Computed values

Compound, Symmetry, Case, Theory, Remark, Result
gas-phase reaction CF2CCHC(CF2)OH → CF2CCCCF2 + H2O, -, -, CCSD(T)//PBE0-D3(BJ), the same calculation in ωB97M-V missed its lab check on main-group barriers, activation enthalpy at 298 K (one step) 342.8 kJ/mol
elementary step N2H4* → NH2NH* + H* on O-covered Ru(0001) with 11.8 preadsorbed O atoms per nm², -, cell cross-section 1.02 nm^2, rev-vdW-DF2, this method missed its lab check on clean surfaces' barriers; any barrier to entering the layer is left out, energy of the transition state relative to the gas-phase reactant 0.06 eV
"AlN(10-10), with one NH2 on each top Al and one H on each top N, after replacing 4.3 NH2 per nm² by Cl", -, 0.93 nm^2 surface supercell, r²SCAN+rVV10, from a provisional projection, mean ICOHP of the intact back bonds to N before the modification (surface Al bonded to 1 Cl of the added atoms) -5.41 eV; mean ICOHP of the intact back bonds to N after the modification (surface Al bonded to 1 Cl of the added atoms) -5.55 eV
MoOF2 + O⁺ + 2e⁻ channel in the electron ionization of gas-phase MoO2F2, -, -, B2GP-PLYP-D3(BJ)//ωB97X-D3(BJ), not checked against measurements, thermochemical threshold energy at 0 K 20.27 eV
AlSb, F-43m, Ru on Al's site, hybrid DFT (HSE06), "spin-orbit coupling matters here, and is left out; less sure for a partly filled d or f shell", transition level above valence band (+1/0) 0.51 eV; transition level below conduction band (+1/0) 1.24 eV
NH2/NH-terminated β-Si3N4(0001) with 6.0 NH2 nm⁻² and 6.0 NH nm⁻², -, "Cl atom (bonded to Ta) of intact adsorbed TaCl5, surface coverage 0.67 nm⁻²", PBEsol ΔSCF on r²SCAN+rVV10 geometries, "its lab check passed, but had no case like this; a bond of the surface opens", "core-level Cl 2p3/2 binding energy (from the vacuum level of the adsorbate-free surface, calibrated to one measured line) 201.50 eV"
gaseous Ta(NMe2)2, -, name: bis(dimethylamido)tantalum, binary-encounter-Bethe (BEB) theory on Hartree-Fock orbitals with an ωB97M-V threshold, not checked against measurements; Hartree-Fock's electronic state may differ from DFT's, "electron-impact ionization rate coefficient (Maxwellian electrons, kT = 2 eV) 2.3e-15 m³/s; electron-impact ionization rate coefficient (Maxwellian electrons, kT = 3 eV) 1e-14 m³/s; electron-impact ionization rate coefficient (Maxwellian electrons, kT = 5 eV) 4.4e-14 m³/s; electron-impact ionization rate coefficient (Maxwellian electrons, kT = 10 eV) 1.7e-13 m³/s"
F-43m SiGe containing 7.3×10²⁰ cm⁻³ of Pb_Ge defects (3.12% of Ge sites), -, "ordered alloy, periodic dopants in charge state q = 0, undoped lattice parameters from r2SCAN, w/o SOC", DFT (r2SCAN), not checked against measurements, computed band gap of the undoped host 0.774 eV; computed gap between the doped cell's filled and empty bands (at the sampled k-points) 0.715 eV
Si3N4/GaN system (polar GaN orientations), -, N atom (bonded to 3 Ga at 1.84 to 1.85 Å; 0.9 Å into the GaN from the interface at the N face (000-1) of GaN) in a stack, PBEsol ΔSCF on HSE06 geometries, atoms' shifts narrowly missed their lab check; one small model of the interface, core-level N 1s binding-energy shift (relative to the mean line inside the GaN) -1.06 eV; initial-state part of the N 1s shift (relative to the mean line inside the GaN) -1.16 eV; final-state (screening) part of the N 1s shift (relative to the mean line inside the GaN) 0.10 eV
bis(1-dimethylamino-2-methyl-2-propoxo)nickel adsorbed on bare Cu(111), -, "adsorbed without dissociation, 0.67/nm²", r²SCAN+rVV10, "partly dissociated, with a bond stretched by over 18%", shortest bond from adsorbate Ni to surface Cu 2.40 Å; shortest bond from adsorbate N to surface Cu 2.25 Å; shortest bond from adsorbate O to surface Cu 1.97 Å; largest change in Ni-N bond length on adsorption 1.785 Å; largest change in Ni-O bond length on adsorption 0.035 Å; largest change in C-O bond length on adsorption 0.034 Å
fcc lithium metal, -, -, RPBE, not checked against measurements, product ρλ of resistivity and mean free path (constant mean free path) 9.65 ×10⁻¹⁶ Ω m²
reaction SiH2(CH=CH2)(g) + e⁻ → SiH2⁻(g) + C2H3(g), -, -, B2GP-PLYP-D3(BJ)//ωB97X-D3(BJ), not checked against measurements, thermochemical threshold energy at 0 K 2.22 eV
amorphous In-Ga-Zn oxide (In:Ga:Zn = 1:1:4), -, "O atom (bonded to 4 Zn; 2.95 Å from the defect) at interstitial H (charge +1; as a hydroxyl; nearest metals Ga at 2.5 Å, Zn at 2.5 Å, Zn at 2.6 Å, Zn at 2.7 Å and In at 2.8 Å)", DFT (r2SCAN), such values missed their lab check; a learned potential made the glass, quadrupole coupling C_Q of ¹⁷O 2.87 MHz; field-gradient asymmetry η 0.08
an N vacancy near the interface of Al2O3 on Al0.25Ga0.75N(0001), -, "4.0 Å into the Al0.25Ga0.75N from interface 1, the Ga face, (0001), of Al0.25Ga0.75N against Al2O3, at a site bonded to 2 Al + 2 Ga", hybrid DFT (HSE06), one site in one model, "net spin moment (charge state +3) 0.00 μB; shortest distance across the vacancy, Al-Ga (charge state +3) 3.90 Å"
NH/NiSi2(111) adlayer system with Si termination, -, cell cross-section 1.15 nm^2, rev-vdW-DF2, lies above a mixture of thinner and denser layers in rev-vdW-DF2, work function (3.5 per nm²) 4.29 eV; mean Bader charge per adsorbate (3.5 per nm²) -1.29 e
HfO2 on InGa3Zn2O8 (both amorphous), -, "added F atom (bonded to 1 Ga at 1.92 Å, 1 Zn at 1.96 Å and 1 Hf at 2.60 Å; 0.8 Å into the amorphous InGa3Zn2O8 from the interface) at an O vacancy with added F (charge +1; 0.8 Å into the amorphous InGa3Zn2O8 from the interface) in a stack", hybrid DFT (HSE06), one small model of the interface; includes a wider rearrangement of the stack, intrinsic-atomic-orbital (IAO) charge of F (ground state) -0.59 e